## overall reaction 5 Ti[CH3CH(CH3)O]4(g) + 9 SiH2Cl2(g) → Ti5Si3(s) + 6 SiHCl3(g) + 20 CH3C(CH3)O(g) + 16 H2(g)
RPBE//rev-vdW-DF2 results
remark: this method missed its lab check, putting depositions too far uphill
reaction energy (electronic): 23.72 eV
reaction Gibbs energy at 200 °C with all gaseous species at partial pressures of 1 bar: 0.19 eV
reaction Gibbs energy at 300 °C with all gaseous species at partial pressures of 1 bar: -3.93 eV
reaction Gibbs energy at 400 °C with all gaseous species at partial pressures of 1 bar: -8.06 eV

## reaction 7/6 [Al(N(CH3)2)3]2(g) + TiI4(g) → TiAl(s) + 4/3 AlI3(g) + 7/2 HN(CH3)2(g) + 7/2 CH3NCH2(g)
optB88-vdW//rev-vdW-DF2 results
remark: this method missed its lab check, putting depositions too far uphill
reaction energy (electronic): 8.79 eV
reaction Gibbs energy at 200 °C with all gaseous species at partial pressures of 1 bar: 3.33 eV
reaction Gibbs energy at 300 °C with all gaseous species at partial pressures of 1 bar: 2.28 eV
reaction Gibbs energy at 400 °C with all gaseous species at partial pressures of 1 bar: 1.24 eV

## reaction Ti(N(CH3)2)4(g) + 7 AlH3(N(CH3)3)(g) → Al3Ti(s) + 4 AlH2(N(CH3)2)(g) + 7 N(CH3)3(g) + 13/2 H2(g)
rev-vdW-DF2 results
remark: this method missed its lab check, putting depositions too far uphill
reaction energy (electronic): 2.21 eV
reaction Gibbs energy at 200 °C with all gaseous species at partial pressures of 1 bar: -4.01 eV
reaction Gibbs energy at 300 °C with all gaseous species at partial pressures of 1 bar: -5.20 eV
reaction Gibbs energy at 400 °C with all gaseous species at partial pressures of 1 bar: -6.39 eV

## the reaction Ti(N(CH3)2)3Cp(g) + 2 SiH4(g) → TiSi2(s) + C2H4(g) + 3 HCN(g) + 6 CH4(g)
RPBE//rev-vdW-DF2 results
remark: this method missed its lab check, putting depositions too far uphill
reaction energy (electronic): -1.36 eV
reaction Gibbs energy at 200 °C with all gaseous species at partial pressures of 1 bar: -6.32 eV
reaction Gibbs energy at 300 °C with all gaseous species at partial pressures of 1 bar: -7.34 eV
reaction Gibbs energy at 400 °C with all gaseous species at partial pressures of 1 bar: -8.34 eV

## reaction 3/2 Mo2N(s) + MoCl5(g) → 5/2 MoCl2(s) + 3/2 MoN(s)
rev-vdW-DF2 results
remark: this method missed its lab check, putting depositions too far uphill
reaction energy (electronic): -3.12 eV
reaction Gibbs energy at 200 °C with all gaseous species at partial pressures of 1 bar: -1.80 eV
reaction Gibbs energy at 300 °C with all gaseous species at partial pressures of 1 bar: -1.54 eV
reaction Gibbs energy at 400 °C with all gaseous species at partial pressures of 1 bar: -1.28 eV

## reaction CoCp2(g) + 4 SiH3Cl(g) → CoSi2(s) + 2 SiCl2(g) + 5 C2H2(g) + 6 H2(g)
optB88-vdW//rev-vdW-DF2 results
remark: this method missed its lab check, putting depositions too far uphill
reaction energy (electronic): 10.98 eV
reaction Gibbs energy at 200 °C with all gaseous species at partial pressures of 1 bar: 4.93 eV
reaction Gibbs energy at 300 °C with all gaseous species at partial pressures of 1 bar: 3.82 eV
reaction Gibbs energy at 400 °C with all gaseous species at partial pressures of 1 bar: 2.69 eV

## reaction Ni2Al3(s) + NiCp2(g) → 3 NiAl(s) + 15/2 C(s) + 5/2 CH4(g)
r2SCAN+rVV10//rev-vdW-DF2 results
remark: this method missed its lab check, putting depositions too far uphill
reaction energy (electronic): -6.23 eV
reaction Gibbs energy at 200 °C with all gaseous species at partial pressures of 1 bar: -6.95 eV
reaction Gibbs energy at 300 °C with all gaseous species at partial pressures of 1 bar: -7.09 eV
reaction Gibbs energy at 400 °C with all gaseous species at partial pressures of 1 bar: -7.21 eV

## the reaction 3 Al(CH3CH(CH2)CH3)3(g) + Ni(EtCp)2(g) → NiAl3(s) + 2 cyclo[C(CHCH3)CHCHCHCH](g) + 9 CH3C(CH2)CH3(g) + 11/2 H2(g)
optB88-vdW//rev-vdW-DF2 results
remark: this method missed its lab check, putting depositions too far uphill
reaction energy (electronic): 6.33 eV
reaction Gibbs energy at 200 °C with all gaseous species at partial pressures of 1 bar: -3.96 eV
reaction Gibbs energy at 300 °C with all gaseous species at partial pressures of 1 bar: -5.78 eV
reaction Gibbs energy at 400 °C with all gaseous species at partial pressures of 1 bar: -7.60 eV

## the reaction ZrCp2Cl2(g) + Si3H8(g) → ZrSi2(s) + 2 CpH(g) + SiCl2(g) + 3 H2(g)
optB88-vdW//rev-vdW-DF2 results
remark: this method missed its lab check, putting depositions too far uphill
reaction energy (electronic): 3.07 eV
reaction Gibbs energy at 200 °C with all gaseous species at partial pressures of 1 bar: 0.57 eV
reaction Gibbs energy at 300 °C with all gaseous species at partial pressures of 1 bar: 0.09 eV
reaction Gibbs energy at 400 °C with all gaseous species at partial pressures of 1 bar: -0.39 eV

## reaction Al(CH3CH(CH2)CH3)3(g) + 1/3 [CuCl]3(g) → Cu(s) + Al(CH3CH(CH2)CH3)2Cl(g) + CH3C(CH2)CH3(g) + 1/2 H2(g)
RPBE//rev-vdW-DF2 results
remark: this method missed its lab check, putting depositions too far uphill
reaction energy (electronic): -0.73 eV
reaction Gibbs energy at 200 °C with all gaseous species at partial pressures of 1 bar: -1.70 eV
reaction Gibbs energy at 300 °C with all gaseous species at partial pressures of 1 bar: -1.88 eV
reaction Gibbs energy at 400 °C with all gaseous species at partial pressures of 1 bar: -2.05 eV

## reaction Ni(iPr-amd)2(g) + AlI3(g) → NiAl(s) + HiPr-amd(g) + CH3CHCH2(g) + 2/3 CH3CCH(g) + CH3CN(g) + HCN(g) + 5/3 H2(g) + 3/2 I2(g), HiPr-amd: N,N'-diisopropylacetamidine, iPr-amd: N,N'-diisopropylacetamidinate
rev-vdW-DF2 results
remark: this method missed its lab check, putting depositions too far uphill
reaction energy (electronic): 5.80 eV
reaction Gibbs energy at 200 °C with all gaseous species at partial pressures of 1 bar: 0.73 eV
reaction Gibbs energy at 300 °C with all gaseous species at partial pressures of 1 bar: -0.18 eV
reaction Gibbs energy at 400 °C with all gaseous species at partial pressures of 1 bar: -1.08 eV

## process that consumes MoO2Cl2(g), 5 Si2Cl6(g) and 2 H2(g) to deposit MoSi2(s) and evolve 8 SiCl4(g) and 2 H2O(g)
r2SCAN+rVV10//rev-vdW-DF2 results
remark: this method missed its lab check, putting depositions too far uphill
reaction energy (electronic): -3.52 eV
reaction Gibbs energy at 200 °C with all gaseous species at partial pressures of 1 bar: -4.19 eV
reaction Gibbs energy at 300 °C with all gaseous species at partial pressures of 1 bar: -4.37 eV
reaction Gibbs energy at 400 °C with all gaseous species at partial pressures of 1 bar: -4.53 eV

## reaction 5 MoCl5(g) + 37 SiHCl3(g) → Mo5Si3(s) + 34 SiCl4(g) + 37/2 H2(g)
RPBE//rev-vdW-DF2 results
remark: this method missed its lab check, putting depositions too far uphill
reaction energy (electronic): -14.93 eV
reaction Gibbs energy at 200 °C with all gaseous species at partial pressures of 1 bar: -17.63 eV
reaction Gibbs energy at 300 °C with all gaseous species at partial pressures of 1 bar: -18.03 eV
reaction Gibbs energy at 400 °C with all gaseous species at partial pressures of 1 bar: -18.45 eV

## reaction Co(acac)2(g) + CH3CH2OH(g) → Co(s) + CH3CHO(g) + 4 C2H4(g) + 2 CO2(g), acac: acetylacetonate
optB88-vdW//rev-vdW-DF2 results
remark: this method missed its lab check, putting depositions too far uphill
reaction energy (electronic): 2.89 eV
reaction Gibbs energy at 200 °C with all gaseous species at partial pressures of 1 bar: -1.28 eV
reaction Gibbs energy at 300 °C with all gaseous species at partial pressures of 1 bar: -2.06 eV
reaction Gibbs energy at 400 °C with all gaseous species at partial pressures of 1 bar: -2.82 eV

## reaction 7/2 Ti(N(CH3)2)2Cl2(g) + 1/2 Si2Cl6(g) → TiSi(s) + 5/2 TiCl4(g) + 7 CH3NCH2(g) + 7/2 H2(g)
r2SCAN+rVV10//rev-vdW-DF2 results
remark: this method missed its lab check, putting depositions too far uphill
reaction energy (electronic): 11.35 eV
reaction Gibbs energy at 200 °C with all gaseous species at partial pressures of 1 bar: 4.22 eV
reaction Gibbs energy at 300 °C with all gaseous species at partial pressures of 1 bar: 3.00 eV
reaction Gibbs energy at 400 °C with all gaseous species at partial pressures of 1 bar: 1.78 eV

## reaction WH2Cp2(g) → W(s) + 5/3 CHCCHCHCCH(g) + 8/3 H2(g)
RPBE//rev-vdW-DF2 results
remark: this method missed its lab check, putting depositions too far uphill
reaction energy (electronic): 6.13 eV
reaction Gibbs energy at 200 °C with all gaseous species at partial pressures of 1 bar: 2.87 eV
reaction Gibbs energy at 300 °C with all gaseous species at partial pressures of 1 bar: 2.30 eV
reaction Gibbs energy at 400 °C with all gaseous species at partial pressures of 1 bar: 1.72 eV

## the reaction Mo(acac)3(g) + 3/4 (CH3)3CNH2(g) → Mo(s) + 3/4 CH3C(CH2)CH3(g) + 3/4 CH3CN(g) + 21/4 C2H4(g) + 3 CO2(g), acac: acetylacetonate
r2SCAN+rVV10//rev-vdW-DF2 results
remark: this method missed its lab check, putting depositions too far uphill
reaction energy (electronic): 7.01 eV
reaction Gibbs energy at 200 °C with all gaseous species at partial pressures of 1 bar: 0.45 eV
reaction Gibbs energy at 300 °C with all gaseous species at partial pressures of 1 bar: -0.79 eV
reaction Gibbs energy at 400 °C with all gaseous species at partial pressures of 1 bar: -2.02 eV

## reaction 5 Ni2Al3(s) + Ni(iPr-amd)2(g) → 11 NiAl(s) + 4 AlN(s) + 15/2 C(s) + 17/2 CH4(g), iPr-amd: N,N'-diisopropylacetamidinate
r2SCAN+rVV10//rev-vdW-DF2 results
remark: this method missed its lab check, putting depositions too far uphill
reaction energy (electronic): -16.55 eV
reaction Gibbs energy at 200 °C with all gaseous species at partial pressures of 1 bar: -21.85 eV
reaction Gibbs energy at 300 °C with all gaseous species at partial pressures of 1 bar: -22.79 eV
reaction Gibbs energy at 400 °C with all gaseous species at partial pressures of 1 bar: -23.70 eV

## reaction Pt(acac)2(g) + 6 N2H4(g) → Pt(s) + 6 HCN(g) + 4 CO(g) + 7 H2(g) + 6 NH3(g), acac: acetylacetonate
optB88-vdW//rev-vdW-DF2 results
remark: this method missed its lab check, putting depositions too far uphill
reaction energy (electronic): 5.90 eV
reaction Gibbs energy at 200 °C with all gaseous species at partial pressures of 1 bar: -7.65 eV
reaction Gibbs energy at 300 °C with all gaseous species at partial pressures of 1 bar: -9.96 eV
reaction Gibbs energy at 400 °C with all gaseous species at partial pressures of 1 bar: -12.28 eV

## the reaction Co(iPr-amd)2(g) → Co(s) + 15/2 C(s) + 2 N2(g) + 17/2 CH4(g), iPr-amd: N,N'-diisopropylacetamidinate
RPBE//rev-vdW-DF2 results
remark: this method missed its lab check, putting depositions too far uphill
reaction energy (electronic): -5.61 eV
reaction Gibbs energy at 200 °C with all gaseous species at partial pressures of 1 bar: -12.66 eV
reaction Gibbs energy at 300 °C with all gaseous species at partial pressures of 1 bar: -13.94 eV
reaction Gibbs energy at 400 °C with all gaseous species at partial pressures of 1 bar: -15.20 eV

## the reaction Ir(hfac)(CO)2(g) + 10 O3(g) + 5/2 H2(g) → Ir(s) + 7 CO2(g) + 10 O2(g) + 6 HF(g), hfac: hexafluoroacetylacetonate
r2SCAN+rVV10//rev-vdW-DF2 results
remark: this method missed its lab check, putting depositions too far uphill
reaction energy (electronic): -42.14 eV
reaction Gibbs energy at 200 °C with all gaseous species at partial pressures of 1 bar: -48.44 eV
reaction Gibbs energy at 300 °C with all gaseous species at partial pressures of 1 bar: -49.82 eV
reaction Gibbs energy at 400 °C with all gaseous species at partial pressures of 1 bar: -51.18 eV

## reaction Sc(N(CH3)2)3(g) + SiH3Cl(g) → ScSi(s) + 3 CH3NCH2(g) + 5/2 H2(g) + HCl(g)
optB88-vdW//rev-vdW-DF2 results
remark: this method missed its lab check, putting depositions too far uphill
reaction energy (electronic): 3.57 eV
reaction Gibbs energy at 200 °C with all gaseous species at partial pressures of 1 bar: 0.25 eV
reaction Gibbs energy at 300 °C with all gaseous species at partial pressures of 1 bar: -0.33 eV
reaction Gibbs energy at 400 °C with all gaseous species at partial pressures of 1 bar: -0.92 eV

## reaction 2 Co(tmeda)Cl2(g) + 13 AlH3(N(CH3)3)(g) → Co2Al9(s) + 4 AlCl(g) + 13 N(CH3)3(g) + 4 C2H4(g) + 4 HCN(g) + 51/2 H2(g), tmeda: tetramethylethylenediamine
RPBE//rev-vdW-DF2 results
remark: this method missed its lab check, putting depositions too far uphill
reaction energy (electronic): 4.44 eV
reaction Gibbs energy at 200 °C with all gaseous species at partial pressures of 1 bar: -20.95 eV
reaction Gibbs energy at 300 °C with all gaseous species at partial pressures of 1 bar: -25.59 eV
reaction Gibbs energy at 400 °C with all gaseous species at partial pressures of 1 bar: -30.27 eV

## the reaction Ni(iPr-dad)2(g) + 1/3 Si3H8(g) → NiSi(s) + 2 iPr-dad(g) + 4/3 H2(g), iPr-dad: 1,4-diisopropyl-1,4-diazabutadiene
r2SCAN+rVV10//rev-vdW-DF2 results
remark: this method missed its lab check, putting depositions too far uphill
reaction energy (electronic): -0.29 eV
reaction Gibbs energy at 200 °C with all gaseous species at partial pressures of 1 bar: -1.92 eV
reaction Gibbs energy at 300 °C with all gaseous species at partial pressures of 1 bar: -2.23 eV
reaction Gibbs energy at 400 °C with all gaseous species at partial pressures of 1 bar: -2.54 eV